Simulation summary

[r2SCAN + Landauer transport] (314) twin interface in C11b WSi2 (remark: this method missed its lab check on pure metals' clean boundaries; may not be converged; sensitive to the cell, as the crystal has few channels): specific resistance = 7.86 fΩ m², mean electron reflection probability = 53.9 %, Landauer conductance per area = 0.06852 ×10¹⁵ S/m²
[optB88-vdW//rev-vdW-DF2] formation of Mo(NH)Br2* and HBr* from Mo(HBr)(NH)Br2* on the Mo/N-terminated (001) facet of β-phase Mo2N (remark: this method puts whole depositions too far uphill): reaction energy (each species adsorbed separately) = -0.16 eV
[r2SCAN+rVV10] (0001) face of 4H-SiC with every outermost silicon atom terminated by a single OH, etch step (*C)3Si(OH) + HF(g) + HF(g) → (*C)2SiF(OH) + *CH + HF(g) (HF breaking the Si-C back bond, with a second HF as the proton's relay), computational cell spanning 0.98 nm² in the surface plane (remark: on the hexagonally stacked one of this polytype's two terraces): calculated gap of the thin slab with its surface states (before the step) = 2.78 eV, calculated gap of the thin slab with its surface states (after the step, with any gaseous product gone) = 2.73 eV
[optB88-vdW//rev-vdW-DF2] AlH(CH3)2Br adsorbate on the Al/Sc-terminated Al3Sc(111) facet (remark: the same calculation in rev-vdW-DF2 missed its lab check; some starts fell apart, so it may be short-lived): formation energy (against Al(s), HBr(g), CH4(g) and H2(g)) = -1.81 eV
[PBEsol] silver subfluoride (Ag2F) (P-3m1), relaxed using the r2SCAN functional: ballistic conductance per area (across the (0001) plane) = 0.190 ×10¹⁵ S/m², ballistic conductance per area (across the (10-10) plane) = 0.387 ×10¹⁵ S/m², ballistic conductance per area (across the (11-20) plane) = 0.395 ×10¹⁵ S/m², ballistic conductance per area (across the (10-11) plane) = 0.366 ×10¹⁵ S/m²
[r2SCAN+rVV10] Bi (single atom) / free-standing pristine 1L 1T-PtS2, adatom at its binding site (remark: this method missed its lab check): distance from the sheet's mid-plane = 2.54 Å
[r2SCAN] amorphous In-Zn mixed oxide with a molar In-to-Zn ratio of 1:5, O atom (bonded to 4 Zn; 3.00 Å from the defect) at an O vacancy holding one H (charge +1; as H on metal; the missing O was bonded to 1 In and 4 Zn; nearest metals Zn at 1.8 Å, Zn at 2.2 Å, In at 2.2 Å, Zn at 2.6 Å and Zn at 2.7 Å) (remark: not checked against measurements; a learned potential made the glass; without the cell's charged background, about 0.2 eV higher per unit of positive charge; with the core hole its sign may differ): initial-state O 1s binding-energy shift (relative to its element's mean in the defect-free film) = -0.02 eV, initial-state O 1s binding-energy shift (relative to the same atom without the defect) = -0.12 eV
[transition-state theory on optB88-vdW//r2SCAN+rVV10] clean TiN(100), reaction [C2H3O2]* + HfCl4 → Cl* + [C2H3O2]HfCl3* at a full inhibitor layer of acetic acid (bound by AcOH → C2H3O2* + ½ H2; 5.6 per nm²), A = 1.78 nm², P = 10 Pa (remark: not checked against measurements; from a constrained structure, not a true saddle; in the adsorbed product the ligand only bridges to the surface; other bonds change too; with estimated vibrations): log10 of the reverse rate constant in s⁻¹ (250 °C) = -4.3